DFT results

| compound | space group | theory | remark | static dielectric constant |
|---|---|---|---|---|
| MgCdSe$_2$ | #156 | r2SCAN | - | 8 |
| ZnSnO3 | R3c | PBE | doubtful | 18 |